Computed values

| Formula | Space group | System | Theory | Remark | Result |
|---|---|---|---|---|---|
| In2O5P | P-1 | H(i) center | r2SCAN with HSE06 band edges | further charges may be stable | no. of unpaired e⁻ (charge +1) 0.00; no. of unpaired e⁻ (charge 0) 1 |
| Bi2SrF11 | Ibam | - | r²SCAN | - | V/N 17 A^3/atom |